Calculations on In2NaI3 (001) in Immm (thickness t = 7.2 Å) with PET-OMat-S (machine-learned potential) yield a surface energy γ of 0.11 J/m². Calculations on β-rubidium silanide (001) (thickness t = 13.2 Å) with DFT-LDA (remark: doubtful: it includes the strain energy of another functional's geometry) yield a surface energy γ of 0.27 J/m². With HSE06 hybrid DFT, we obtain for the (110) surface of Nb2Mo2CN3 in P2/m (7.6 Å film) an average DOS within approximately ±0.2 eV of the Fermi level of 0.339 states/eV per atom. Calculations on InY5Te4 (001) in I4/m (thickness t = 9.1 Å) with PET-OMAD-S (machine-learned potential) yield a surface energy γ of 0.53 J/m². Calculations on a neutral O vacancy (site 2 of 4) in ordered PbHf0.5Ti0.5O3 in Cm (30-atom supercell, referenced to the pure elements) with WC (remark: doubtful: it includes the strain energy of another functional's geometry) yield a formation enthalpy of 5.32 eV. Calculations on a neutral Hf vacancy (site 2 of 4) in ordered Hf0.8Zr0.2S1.8Se0.2 in P3m1 (simulation box of 60 atoms) with HSE06+D3(BJ) (remark: doubtful: the cell, or its vacuum, may be too small for this result) yield a theoretical widest gap in the density of states around EF of 1.459 eV and a theoretical HOMO-LUMO gap of 1.459 eV. With r2SCAN+SOC, we obtain for ZnYMgCa (110) in P4mm (thickness t = 12.6 Å) an average DOS within approximately ±0.2 eV of the Fermi level of 0.890 states/eV per atom. With HSE06 hybrid DFT, we obtain for neutral interstitial Ag in Ag6AuPd in P-6m2 (simulation box of 24 atoms) an average DOS within approximately ±0.4 eV of the Fermi level of 0.228 states/eV per atom. Calculations on a Si-for-Al substitution in Al2GaY in P4/mmm (1 out of 16) with HSE06 hybrid DFT yield an average DOS within approximately ±0.4 eV of the Fermi level of 0.303 states/eV per atom. With DFT-LDA, we obtain for Ba4Bi2S in I4/mmm an E_f of -1.25 eV/atom. With sX-LDA, we obtain for MgLiCl2Br in P2_1/m a theoretical minimum vertical band gap of 5.530 eV. Calculations on MnZrGe (010) in Pnma (thickness t = 5.6 Å) with SCAN+rVV10 yield an average DOS within approximately ±0.2 eV of the Fermi level of 0.723 states/eV per atom, a spin polarization near the Fermi level of 8.02 % and a largest local spin magnetic moment μ_spin of 3.771 Bohr magnetons. Calculations on In2BaTe4 in P4/nbm with r2SCAN+D3(BJ)-ATM yield a cell volume per atom of 37.8 Å^3/atom. Calculations on Al3PAs2 (100) in C2 (thickness t = 5.9 Å) with HSE06 hybrid DFT yield a theoretical minimum vertical band gap of 0.987 eV. With HSE06 hybrid DFT, we obtain for Zn2CdO3 (100) in I-4m2 (thickness t = 8.3 Å) an EA of 4.33 eV. Calculations on a H-for-O substitution in cubic scandium oxide (1 out of 24) with HSE06 hybrid DFT yield a theoretical widest gap in the density of states around EF of 4.331 eV, a theoretical HOMO-LUMO gap of 1.172 eV, a total magnetization of the cell of 1 Bohr magnetons and a largest local spin magnetic moment μ_spin of 0.149 Bohr magnetons. In experiments on undoped Sc2O3 (Ia-3), the band gap is 5.9 eV (single crystal).